Computed values

rutile TiO2–SiO2 with (001) superlattice ordering, 1 and 3 cation planes in turn, stress-free, space group Cmmm, the ideal rutile cell's axes a ≤ b, single domain at 0 K and fixed strain
functional: DFT-LDA
remark: the same calculation in r2SCAN+rVV10 missed its lab check; undoped rutile TiO2 comes out much too soft
average total (electronic + ionic) dielectric constant: 22.4
total (electronic + ionic) out-of-plane dielectric constant: 16.2
a-axis static dielectric constant: 25.5
static κ along the b axis: 25.5
static ε_r along c: 16.2

c-boron nitride, C interstitial, charge +1, 1 unpaired electron, no free-carrier scattering, 1e20 defects/cm³
functional: PBEsol (partly with r2SCAN force constants) + T-matrix and Boltzmann transport
remark: the same calculation in r2SCAN missed its lab check on dopants that give free carriers; the defect's scattering is probably a little low; leaves out scattering by the defect's spin or reorientation; from a small supercell, whose images affect the defect strongly
κ_L reduction at room temperature: 57 %
increase in inverse thermal conductivity at room temperature: 1.5 m K/kW

bare amorphous HfO2, MoCl5 adsorbed on a full inhibitor layer of (dimethylamino)trimethylsilane (bound by SiMe3(NMe2) → SiC3H9* + C2H6N*; 0.8 per nm²), 1.19 nm² cell, gas at 10 Pa
functional: transition-state theory on rev-vdW-DF2//r2SCAN+rVV10
remark: not checked against measurements; one patch of a glass that a learned potential made; with estimated vibrations
log10 of the equilibrium fractional coverage by the intact molecule at 400 °C, ignoring reactions: 0.0

bare Cu(111) surface, ordered monolayer of the phosphonic acid C12H27O3P (R-PO(OH)2 → RPO3H* + ½ H2, R = dodecyl), 3.64 molecules per nm², 1 per cell
functional: BEEF-vdW on rev-vdW-DF2 geometries
remark: this kind of calculation missed its lab check; such changes were mostly too negative
work function shift ΔΦ on coating: -0.85 eV

the gas-phase reaction TaOF3 → TaOF2 + F
functional: PBE0-D3(BJ)
d_reactant(Ta-F), leaving ligand: 1.859 Å
total Wiberg-Mayer bond order to the leaving ligand: 0.81
relaxed force constant of the bond that breaks: 479 N/m
Bader fragment charge of the leaving ligand before dissociation: -0.67 e
non-ZPE-corrected dissociation energy to fragments in their unrelaxed geometries: 643 kJ/mol

elementary step SiHN(CH3)2* → SiN(CH3)2* + H* on the Si-terminated (210) surface of HfSi (cell with b < c < a)
functional: harmonic transition-state theory on optB88-vdW//rev-vdW-DF2
remark: the same calculation in rev-vdW-DF2 missed its lab check on barriers
lg(k_fwd/s⁻¹) at 200 °C: 7.4
lg(k_fwd/s⁻¹) at 300 °C: 8.4
lg(k_fwd/s⁻¹) at 400 °C: 9.1
log10(k_rev/s⁻¹) at 300 °C, per site at unit coverages: 10.4

hexagonal tantalum disilicide (space group #180), randomly distributed substitutional Ta on Si sites, 5.8 per 100 lattice sites, or 9% of the Si sites
functional: DFT (PBEsol)
typical d_NN(Ta–Ta): 2.78 Å
typical separation of Ta from its nearest Si neighbour: 2.60 Å
typical d_NN(Si–Si): 2.57 Å

reaction of SiH2Cl2 with CH3OH to form SiH2ClOCH3 and HCl in the gas phase
functional: CCSD(T)//ωB97X-D3(BJ)
heat of reaction ΔH at 298 K: -18.5 kJ/mol

reduced-density amorphous InGaZnO4 (ρ = 5.24 g cm⁻³), O atom (neighbours Zn at 2.04 Å (which has 4 O), Zn at 2.05 Å (4 O), Zn at 2.13 Å (4 O), In at 2.16 Å (5 O); 3.33 Å from the defect) at an O vacancy holding one H (charge +1; as H on metal; the missing O was bonded to 2 Ga and 1 Zn; nearest metals Ga at 1.9 Å, Zn at 2.7 Å, Ga at 3.1 Å, Zn at 3.2 Å and Ga at 3.3 Å)
functional: LAK on r2SCAN geometries
remark: such values missed their lab check; a learned potential made the glass; the sign means little, as η is near 1
¹⁷O NMR quadrupolar coupling parameter C_Q: -1.98 MHz
asymmetry η_Q of the quadrupole coupling tensor: 0.94

TeCl(SH) → TeCl + SH (gas phase)
functional: PBE0-D3(BJ)//ωB97X-D3(BJ)
remark: not checked against measurements
bond dissociation energy at 0 K: 2.28 eV

the gas-phase reaction AlHCl2 → AlHCl + Cl
functional: rev-vdW-DF2//PBE0-D3(BJ)
remark: not checked against measurements
ΔH_rxn at 298 K: 474.1 kJ/mol

breaking of the Si-O bond in a cluster model of SiO2, Si(OSiH3)2(OH)-OSiH3, by H3PO4 with H3O⁺ participation in the aqueous phase, 3 further explicit waters, etchant at 1 mol/L, its parts already together, associative path
functional: ωB97M-V/C-PCM//B3LYP-D4
remark: this method missed its lab check
relative Gibbs energy of the pre-reactive complex (25 °C, separated reactants as zero): 28.4 kJ/mol
Gibbs free energy of the first transition state (Si-O bond formation) relative to the separated reactants at 25 °C: 60.2 kJ/mol
Gibbs free energy of the first intermediate (adduct) relative to the separated reactants at 25 °C: 57.0 kJ/mol
ΔG(separated reactants → TS2) at 25 °C (H transfer): 76.3 kJ/mol
ΔG(IM2) relative to isolated reactants (adduct, T = 25 °C): 63.8 kJ/mol
relative Gibbs energy of intermediate 3 (adduct, 25 °C, separated reactants = 0): 60.3 kJ/mol

CH3CCHCCH3(ads) → CH3CCHCCH2(ads) + H(ads) on θ-CuAl2(001) (Al termination, O precoverage 10.9 nm⁻²), 1.46 nm² cell
functional: optB88-vdW//rev-vdW-DF2
remark: the same calculation in rev-vdW-DF2 missed its lab check on clean surfaces' barriers; the surface itself rearranges; the layer has a lower arrangement that the search missed; the barrier may be too high, as the path starts above the reactants' lowest state; the layer rearranges into a higher form than its reference, and a lower one may exist; may include a further rebuilding of the surface
intrinsic activation energy of the surface step, from the adsorbed reactant: 1.82 eV

gas-phase reaction Si(CH3)2(N(CH3)2)2 + cyclo[NHSiH2NHSiH2] → Si(CH3)2(N(CH3)2)(cyclo[NSiH2NHSiH2]) + HN(CH3)2, second reactant: a molecular model of a silazane ring of two Si; surface modeled: silicon nitride
functional: PW6B95-D3(BJ)//ωB97X-D3(BJ)
remark: not checked against measurements; a structure keeps a stray imaginary mode
Δ‡H at 298 K (singlet PES, referenced to separated reactants): 109.6 kJ/mol

clean W(110) surface, reaction Si(OH)(OtBu)3 → Si(OH)(OtBu)2* + OtBu* (Si(OH)(OtBu)3 = tris(tert-butoxy)(hydroxy)silane), 1.13 nm² cell, gas at 10 Pa
functional: transition-state theory on rev-vdW-DF2//r2SCAN+rVV10
remark: this method missed its lab check on sticking probabilities; crowded by its periodic images; the adsorbed molecule has a nearly broken bond; with estimated vibrations
Arrhenius activation energy at 250 °C, relative to the adsorbed state: 0.07 eV
common logarithm of the forward reaction rate coefficient (per second, from the adsorbed state) at 250 °C: 12.1

the reaction MoH* + H* → Mo* + H2* on Si-terminated tetragonal MoSi2(112)
functional: harmonic transition-state theory on RPBE//rev-vdW-DF2
remark: probably too high; only an estimate, as no saddle converged
log₁₀(k_1/s⁻¹), forward step, per site with θ = 1 for each adsorbed reactant, T = 200 °C: 6.5
log₁₀(k_1/s⁻¹), forward step, per site with θ = 1 for each adsorbed reactant, T = 300 °C: 8.1
log₁₀(k_1/s⁻¹), forward step, per site with θ = 1 for each adsorbed reactant, T = 400 °C: 9.3
log10(k_rev/s⁻¹) at 300 °C, per site at unit coverages: 11.8

Ti2N (space group P42/mnm), dissolved Li, rich limits set by the pure elements or spontaneous vacancies, ignoring other compounds
functional: PBEsol on r2SCAN geometries
remark: not checked against measurements; this route is in doubt
Q_int (equilibrium, Ti-rich, from the most stable site): 1.34 eV
Q_int (equilibrium, N-rich, from the most stable site): 3.55 eV

adsorbed HfF4 on clean Cu2O(111), coverage 0.81 per nm², intact
functional: rev-vdW-DF2//r2SCAN+rVV10
remark: not checked against measurements; distant slab atoms move, so it may depend on the cell's size; the surface is metastable, as it has a lower form
adsorbate binding energy E_b (more negative = stronger binding): -1.84 eV

reaction Si(NH2)3(NHCH3) + H3PO4 → CH3(NH2) + Si(NH2)3(OP(O)(OH)2) in water, undissociated molecules at 1 mol/L in pure water, no explicit solvent
functional: PBE0-D3(BJ)/SMD//B3LYP-D4
remark: checked against only a few measurements
free-energy change ΔG from reactants to products at 25 °C: -94.1 kJ/mol

β-Si3N4(0001) with 6.0 NH2 and 6.0 NH per nm², etch step (*N)2(*NH)SiH + HF(g) + H2O(g) → (*N)2(*NH)SiF + H2(g) + H2O(g) (HF replacing H, with H2O as the proton's relay), 1.50 nm² cell
functional: HSE06-D3(BJ)//r2SCAN+rVV10
lowest unoccupied energy level of the slab relative to vacuum after the reaction step and removal of any gaseous product: -0.74 eV

isolated neutral Cl–Kr atom pair, lowest electronic state found, head-on collision, by centre-of-mass energy
functional: scalar-relativistic Hartree-Fock
remark: not checked against measurements
minimum internuclear distance at a collision energy of 1 eV: 2.459 Å
minimum internuclear distance at a collision energy of 3 eV: 2.102 Å
minimum internuclear distance at a collision energy of 10 eV: 1.723 Å
minimum internuclear distance at a collision energy of 30 eV: 1.377 Å
minimum internuclear distance at a collision energy of 100 eV: 1.064 Å
minimum internuclear distance at a collision energy of 300 eV: 0.783 Å

gaseous Rh(EtCp)(C2H4), name: (ethylcyclopentadienyl)(ethylene)rhodium
functional: r2SCAN-D4//ωB97X-D3(BJ)
remark: not checked against measurements
IP_vert: 6.63 eV
adiabatic ionization energy: 6.39 eV
vertical first electron affinity: 0.62 eV
AEA: 1.00 eV
anion vertical electron detachment energy (VEDE): 1.41 eV

cubic rhodium silicide (space group #198), freestanding 0.84-nm-diameter nanowire oriented along the [100] direction, 20 atoms per repeat, as Rh10Si10, 300 K, current along the wire
functional: r2SCAN meta-GGA
remark: not checked against measurements
ballistic electrical conductance for a chemical potential shift of -0.2 eV: 2.82 G₀
ballistic electrical conductance for a chemical potential shift of -0.1 eV: 1.72 G₀
ballistic electrical conductance for a chemical potential shift of +0.1 eV: 2.14 G₀
ballistic electrical conductance for a chemical potential shift of +0.2 eV: 2.59 G₀

amorphous In-Ga-O with In:Ga = 1:2, O atom (neighbours Ga at 1.81 Å (which has 4 O), Ga at 1.89 Å (6 O), In at 2.03 Å (5 O); 2.52 Å from the defect) at an O vacancy (charge 0; the missing O was bonded to 2 In and 2 Ga; nearest metals Ga at 1.8 Å, In at 1.8 Å, Ga at 2.2 Å, In at 2.8 Å and Ga at 3.5 Å)
functional: r2SCAN ΔSCF
remark: not checked against measurements; a learned potential made the glass; includes a lasting rearrangement of the glass
O 1s XPS binding energy shift vs. the mean over O atoms in the defect-free film: -0.17 eV